DFT results

[HSE06 ΔSCF on r2SCAN+rVV10 geometries] HfO2(-111) (monoclinic, hydroxylated, 2.3 terminal OH nm⁻² + 2.3 bridging OH nm⁻²), surface Hf atom (bonded to 6 O, and to O of the adsorbate; 1.6 Å below the adsorbate-free surface's top heavy atom; one of 2 alike) beside the adsorbed product of the step O-H* + Si(nPr)(OMe)3 → O-Si(nPr)(OMe)2* + MeOH, adsorbate coverage of 0.76 per nm² (remark: its lab check passed, but had no case like this; its calibration, in a metal, may not carry over; the product may have lower forms; less sure for a transition metal in a compound): core-level Hf 4f7/2 binding energy (from the vacuum level of the adsorbate-free surface, calibrated to one measured line) = 21.47 eV